Simulation summary

- BCaN$_3$Sr$_2$ (space group No. 123): MACE-MPA-0 (machine-learned potential) arithmetic mean of the Voigt and Reuss shear moduli 28.56 GPa, VRH Young's modulus 76.03 GPa, second-order elastic constant C$_{11}$ 138.9 GPa, second-order elastic constant C$_{12}$ 38.52 GPa, second-order elastic constant C$_{13}$ 53.37 GPa, second-order elastic constant C$_{33}$ 107.9 GPa
- Li12BiSb3 (space group Pm-3m): DFT-LDA arithmetic mean of the Voigt and Reuss shear moduli 30.59 GPa, VRH Young's modulus 71.92 GPa, largest normal-mode wavenumber at the simulation cell's Brillouin-zone center 409.6 cm^-1, excess enthalpy over a mechanical mixture of Fm$\bar{3}$m Li$_3$Sb and Fm$\bar{3}$m Li$_3$Bi 1.367 meV per atom, ν$_H$ 0.175
- Hg$_5$Mg$_2$Te$_7$ (space group No. 160): PET-OMat-S (machine-learned potential) arithmetic mean of the Voigt and Reuss shear moduli 14.22 GPa, VRH Young's modulus 37.31 GPa, second-order elastic constant C$_{11}$ 56.23 GPa, second-order elastic constant C$_{12}$ 23.46 GPa, second-order elastic constant C$_{13}$ 19.57 GPa, second-order elastic constant C$_{33}$ 59.90 GPa
- ordered ZnSe$_{0.625}$Te$_{0.375}$ (space group No. 156): Stillinger-Weber (force field) arithmetic mean of the Voigt and Reuss shear moduli 31.40 GPa, VRH Young's modulus 82.77 GPa, second-order elastic constant C$_{11}$ 139.6 GPa, second-order elastic constant C$_{12}$ 65.09 GPa, second-order elastic constant C$_{13}$ 45.82 GPa, second-order elastic constant C$_{33}$ 103.4 GPa
- gallium orthotantalate (space group No. 65): PET-MAD-S 1.6 (machine-learned potential) arithmetic mean of the Voigt and Reuss shear moduli 111.4 GPa, VRH Young's modulus 284.9 GPa, ν$_H$ 0.279, isotropic aggregate V$_P$ 6.720 km/s, transverse acoustic velocity v$_T$ in polycrystalline form 3.724 km/s, Debye temperature derived from elastic moduli 558.1 K
- PSc$_2$Se (space group No. 194): MACE-MPA-0 (machine-learned potential) arithmetic mean of the Voigt and Reuss shear moduli 59.97 GPa, VRH Young's modulus 145.2 GPa, second-order elastic constant C$_{11}$ 153.7 GPa, second-order elastic constant C$_{12}$ 39.58 GPa, second-order elastic constant C$_{13}$ 51.22 GPa, second-order elastic constant C$_{33}$ 162.5 GPa
- N$_2$OTi$_2$ (space group No. 139): DFT (PBEsol) arithmetic mean of the Voigt and Reuss shear moduli 44.91 GPa, VRH Young's modulus 124.4 GPa, second-order elastic constant C$_{11}$ 223.0 GPa, second-order elastic constant C$_{12}$ 184.8 GPa, second-order elastic constant C$_{13}$ 137.1 GPa
- AlGa$_5$PSb$_5$ (space group No. 156): PET-OMat-S (machine-learned potential) arithmetic mean of the Voigt and Reuss shear moduli 28.26 GPa, VRH Young's modulus 70.73 GPa, second-order elastic constant C$_{11}$ 87.22 GPa, second-order elastic constant C$_{12}$ 31.49 GPa, second-order elastic constant C$_{13}$ 21.76 GPa, second-order elastic constant C$_{33}$ 102.1 GPa
- ordered In$_{0.2}$Ga$_{0.8}$As (space group No. 119): PET-OMat-S+D3(BJ) (machine-learned potential) arithmetic mean of the Voigt and Reuss shear moduli 33.72 GPa, VRH Young's modulus 86.15 GPa, second-order elastic constant C$_{11}$ 115.6 GPa, second-order elastic constant C$_{12}$ 28.02 GPa, second-order elastic constant C$_{13}$ 49.59 GPa, second-order elastic constant C$_{33}$ 94.90 GPa
- AuLaN (space group No. 129): PET-MAD-S 1.6 (machine-learned potential) arithmetic mean of the Voigt and Reuss shear moduli 55.39 GPa, VRH Young's modulus 143.2 GPa, second-order elastic constant C$_{11}$ 193.5 GPa, second-order elastic constant C$_{12}$ 98.58 GPa, second-order elastic constant C$_{13}$ 65.78 GPa, second-order elastic constant C$_{33}$ 190.7 GPa
- Y2CuGe (space group Amm2): PET-OMAD-S (machine-learned potential) arithmetic mean of the Voigt and Reuss shear moduli 39.06 GPa, VRH Young's modulus 99.34 GPa, ν$_H$ 0.272, isotropic aggregate V$_P$ 4.560 km/s, transverse acoustic velocity v$_T$ in polycrystalline form 2.553 km/s, Debye temperature derived from elastic moduli 303.1 K
- Au$_2$Ba$_2$Zn (space group No. 71): PET-OMat-S (machine-learned potential) arithmetic mean of the Voigt and Reuss shear moduli 11.12 GPa, VRH Young's modulus 29.73 GPa, ν$_H$ 0.336, isotropic aggregate V$_P$ 2.401 km/s, transverse acoustic velocity v$_T$ in polycrystalline form 1.193 km/s, Debye temperature derived from elastic moduli 126.6 K
- Ca2VO3 (space group C2/m): DFT (PBEsol) arithmetic mean of the Voigt and Reuss shear moduli 93.13 GPa, VRH Young's modulus 229.3 GPa, largest atomic spin magnetic moment 2.072 μB, ν$_H$ 0.231, isotropic aggregate V$_P$ 7.960 km/s, transverse acoustic velocity v$_T$ in polycrystalline form 4.708 km/s
- Na$_4$Ni$_3$Pd$_3$ (space group No. 8): r2SCAN meta-GGA (remark: doubtful) arithmetic mean of the Voigt and Reuss shear moduli 21.34 GPa, VRH Young's modulus 56.53 GPa, largest normal-mode wavenumber at the simulation cell's Brillouin-zone center 290.5 cm^-1, excess enthalpy over a mechanical mixture of Immm Na$_2$Pd$_3$ and Immm Na$_2$Ni$_3$ -7.255 meV per atom, ν$_H$ 0.325, isotropic aggregate V$_P$ 3.986 km/s
- AgAl$_2$Sc$_3$ (space group No. 123): DFT (PBEsol) arithmetic mean of the Voigt and Reuss shear moduli 36.99 GPa, VRH Young's modulus 96.71 GPa, second-order elastic constant C$_{11}$ 116.4 GPa, second-order elastic constant C$_{12}$ 52.90 GPa, second-order elastic constant C$_{13}$ 80.00 GPa, second-order elastic constant C$_{33}$ 95.08 GPa
- ordered Be$_2$Zr$_{0.5}$Ti$_{0.5}$ (space group No. 71): PET-MAD-S 1.6 (machine-learned potential) arithmetic mean of the Voigt and Reuss shear moduli 75.53 GPa, VRH Young's modulus 181.5 GPa, ν$_H$ 0.201, isotropic aggregate V$_P$ 7.259 km/s, transverse acoustic velocity v$_T$ in polycrystalline form 4.439 km/s, Debye temperature derived from elastic moduli 626.3 K
- SrZrSO6 (space group P312): DFT (PBEsol) arithmetic mean of the Voigt and Reuss shear moduli 47.23 GPa, VRH Young's modulus 123.8 GPa, second-order elastic constant C$_{11}$ 247.7 GPa, second-order elastic constant C$_{12}$ 139.1 GPa, second-order elastic constant C$_{13}$ 52.33 GPa
- BaSrPtO3 (space group C2/m): MACE-MPA-0 (machine-learned potential) arithmetic mean of the Voigt and Reuss shear moduli 42.07 GPa, VRH Young's modulus 109.2 GPa, ν$_H$ 0.297, isotropic aggregate V$_P$ 4.367 km/s, transverse acoustic velocity v$_T$ in polycrystalline form 2.345 km/s, Debye temperature derived from elastic moduli 303.6 K
- Ir$_2$VZn (space group No. 123): PET-MAD-S 1.6 (machine-learned potential) arithmetic mean of the Voigt and Reuss shear moduli 87.00 GPa, VRH Young's modulus 231.4 GPa, second-order elastic constant C$_{11}$ 341.7 GPa, second-order elastic constant C$_{12}$ 172.4 GPa, second-order elastic constant C$_{13}$ 191.8 GPa, second-order elastic constant C$_{33}$ 259.4 GPa
- CdIn$_2$Ni$_9$ (space group No. 164): MACE-MPA-0 (machine-learned potential) arithmetic mean of the Voigt and Reuss shear moduli 68.09 GPa, VRH Young's modulus 177.5 GPa, second-order elastic constant C$_{11}$ 259.7 GPa, second-order elastic constant C$_{12}$ 104.9 GPa, second-order elastic constant C$_{13}$ 87.40 GPa, second-order elastic constant C$_{33}$ 277.4 GPa
- CGe$_4$Si (space group No. 156): PET-MAD-S 1.6 (machine-learned potential) arithmetic mean of the Voigt and Reuss shear moduli 52.06 GPa, VRH Young's modulus 130.2 GPa, second-order elastic constant C$_{11}$ 152.7 GPa, second-order elastic constant C$_{12}$ 48.25 GPa, second-order elastic constant C$_{13}$ 46.78 GPa, second-order elastic constant C$_{33}$ 196.4 GPa
- HfMg$_2$O$_6$Ti (space group No. 146): DFT (PBEsol) arithmetic mean of the Voigt and Reuss shear moduli 81.45 GPa, VRH Young's modulus 208.9 GPa, largest normal-mode wavenumber at the simulation cell's Brillouin-zone center 677.9 cm^-1, excess enthalpy over a mechanical mixture of R$\bar{3}$ MgTiO$_3$ and R$\bar{3}$ MgHfO$_3$ 4.540 meV per atom, ν$_H$ 0.282, isotropic aggregate V$_P$ 6.858 km/s
- rock-salt tin monoarsenide, pressurized to 4 GPa: PET-OMAD-S (machine-learned potential) arithmetic mean of the Voigt and Reuss shear moduli 32.34 GPa, VRH Young's modulus 86.32 GPa, second-order elastic constant C$_{11}$ 172.6 GPa, second-order elastic constant C$_{12}$ 44.24 GPa, second-order elastic constant C$_{44}$ 19.65 GPa, ν$_H$ 0.335
- As$_4$PdPt$_3$Sr$_4$ (space group No. 5): MACE-MPA-0 (machine-learned potential) arithmetic mean of the Voigt and Reuss shear moduli 29.34 GPa, VRH Young's modulus 76.89 GPa, largest normal-mode wavenumber at the simulation cell's Brillouin-zone center 190.1 cm^-1, excess enthalpy over a mechanical mixture of I41md SrPtAs and I41md SrPdAs -4.224 meV per atom, ν$_H$ 0.310, isotropic aggregate V$_P$ 3.702 km/s